First-principles data

* MgH2Se2O8 in P21/c, #14, (001) facet, top layer a half layer of Mg, then O, from the bulk band edges: hybrid DFT (HSE06) electron affinity 4.34 eV
* Cu2FeSiSe4 in I-42m, #121, (001) facet, top layer a half layer of Cu, then 2 Se, from the bulk band edges: hybrid DFT (HSE06) electron affinity 3.32 eV
* K3NbS4 in Pnma, #62, (011) facet, top layer S, then KS, from the bulk band edges: r2SCAN+rVV10 electron affinity 2.92 eV
* Sr5W3O14 in Cc, #9, (001) facet, top layer Sr, then Sr and O, from the bulk band edges: DFT (r2SCAN) electron affinity 1.04 eV
* Sr2GeSe2S2 in Ama2, #40, (100) facet, top layer a half layer of Sr, then Se, from the bulk band edges: hybrid DFT (HSE06) electron affinity 2.14 eV
* phosphorus heptabromide (PBr7) in Pnma, #62, (011) facet, top layer Br, then 2 Br, from the bulk band edges: hybrid DFT (HSE06) electron affinity 4.88 eV
* Li3Ba2TaN4 in C2/c, #15, (001) facet, top layer Li, then BaN, from the bulk band edges: hybrid DFT (HSE06) electron affinity -0.02 eV
* PrPS4 in I41/acd, #142, (213) facet, top layer S (out of PS), then 2 S (out of Pr2S2), S (out of 3 S), 2 S (out of 3 S), 2 Pr (out of Pr2S2), P (out of PS) and P3S3, from the bulk band edges: hybrid DFT (HSE06) (remark: 4f levels left out) electron affinity 3.82 eV